Calculated properties

MS0 run on AlPd2Ba [R-3m], neutral palladium-on-aluminum antisite defect, 52-atom supercell finished: density of states within about 0.4 eV of the Fermi level = 0.435 states/eV per atom
MS2 run on HfTi3C2N2 [P4/mmm] finished: density of states within about 0.4 eV of the Fermi level = 0.299 states/eV per atom